Calculated properties

calcium yttrium selenide (CaY<sub>2</sub>Se<sub>4</sub>) (#74) by PBEsol -> lowest optical phonon at the zone centre (negative if imaginary) 59.87 cm⁻¹
cesium zinc iodide (CsZnI<sub>3</sub>) (#12) by PBEsol -> lowest optical phonon at the zone centre (negative if imaginary) 16.69 cm⁻¹, mean electronic relative permittivity 3.761, long-wavelength refractive index (mean over directions) 1.939
HgZnS2 (Pmc21) by Stillinger-Weber (force field) -> lowest optical phonon at the zone centre (negative if imaginary) 51.33 cm⁻¹
ZrRhCuIn intermetallic (#216) by PET-OMAD-S (machine-learned potential) -> lowest optical phonon at the zone centre (negative if imaginary) 99.83 cm⁻¹